one O atom on free-standing monolayer 1H-MoS2 with O in place of one S of the upper face (activated complex for permeation) was studied in r²SCAN+rVV10 (remark: bonds of the sheet break open; changing places with one of the sheet's atoms may be far easier), where its harmonic wavenumber of the guest with the sheet held still (highest mode) equals 721 cm-1, its harmonic wavenumber of the guest with the sheet held still (2nd highest mode) equals 519 cm-1 and its harmonic wavenumber of the guest with the sheet held still (3rd highest mode, negative if imaginary) equals -300 cm-1.
Within r²SCAN+rVV10 on r²SCAN geometries, an interstitial Ru atom in phosphosilicate glass with P/Si ratio 1/8 (charge -1, Fermi level at the gap centre, ⟨lowest-energy site⟩ averaged over the simulation cells) (remark: not checked against measurements; the glass is a bond-switching model) is found to have a solution energy (against bulk Ru) of 5.29 eV and a solution energy (against a free Ru atom) of -1.38 eV.
rocksalt MgO with 2 Mg replaced by Be in a supercell of 16 formula units (one quasi-random cell, (001) film at +1% biaxial strain, space group P1, pseudocubic axes a ≤ b, single domain at 0 K and fixed strain) was studied in r²SCAN+rVV10 with PBEsol's Born charges and ε∞ (remark: this method missed its lab check; r2SCAN+rVV10 misses the rise in permittivity seen in real (Be,Mg)O films), where its mean static permittivity equals 9.99, its static permittivity normal to the film equals 8.83, its static permittivity along a equals 10.2, its static permittivity along b equals 11.0 and its static permittivity along c equals 8.83.
hcp thallium metal (r2SCAN-relaxed structure) was studied in r²SCAN with spin–orbit coupling, where its ballistic conductance per area (across the (0001) plane) equals 0.708 ×10¹⁵ S/m², its ballistic conductance per area (across the (10-10) plane) equals 0.517 ×10¹⁵ S/m², its ballistic conductance per area (across the (11-20) plane) equals 0.483 ×10¹⁵ S/m² and its ballistic conductance per area (across the (10-11) plane) equals 0.574 ×10¹⁵ S/m².